First-principles data

tetragonal intermetallic CoCu2Ti (space group P4mm, No. 99) was studied in PET-OMat-S (machine-learned potential), where its shear modulus (Hill average) equals 30.55 GPa, its Young's modulus (Hill average) equals 85.75 GPa, its elastic constant C11 equals 172.1 GPa, its elastic constant C12 equals 170.9 GPa, its elastic constant C13 equals 113.3 GPa and its elastic constant C33 equals 196.0 GPa.